## MoNi3 (P6_3/mmc)
MACE-MPA-0 (machine-learned potential) results
remark: without LO-TO splitting
highest Γ-point phonon frequency: 212 cm^-1

## LiScPb2O6 (R3)
SevenNet-0+D3(BJ) (machine-learned potential) results
remark: without LO-TO splitting
highest Γ-point phonon frequency: 584 cm^-1

## ZrV5Cr2 (I4/mmm)
GGA-PBEsol results
remark: without LO-TO splitting
highest Γ-point phonon frequency: 292 cm^-1

## Li2Ga2Se3Te (C2)
PBEsol+D3(BJ) results
remark: without LO-TO splitting
highest Γ-point phonon frequency: 387 cm^-1

## Pd2AuCuSn4 (P-3m1)
PET-OMat-S (machine-learned potential) results
remark: without LO-TO splitting
highest Γ-point phonon frequency: 209 cm^-1

## HfNbGaC (P-6m2)
HSE results
remark: without LO-TO splitting
highest Γ-point phonon frequency: 638 cm^-1

## ordered Ta1.5Nb1.5Pt (Pmm2)
PET-OMat-S (machine-learned potential) results
remark: without LO-TO splitting
highest Γ-point phonon frequency: 291 cm^-1

## K2TeCl4I2 (I4/m)
r²SCAN results
remark: without LO-TO splitting
highest Γ-point phonon frequency: 265 cm^-1

## EuNiGa6 (P4/mmm)
MACE-MPA-0 (machine-learned potential) results
remark: without LO-TO splitting
highest Γ-point phonon frequency: 253 cm^-1

## GaYN2 (P-3m1)
MACE-MPA-0+D3(BJ) (machine-learned potential) results
remark: without LO-TO splitting
highest Γ-point phonon frequency: 585 cm^-1

## BaSrPCl (R3m)
GGA-PBEsol results
remark: without LO-TO splitting
highest Γ-point phonon frequency: 234 cm^-1

## Ca3Ag2In (P4/mmm)
HSE results
remark: without LO-TO splitting
highest Γ-point phonon frequency: 177 cm^-1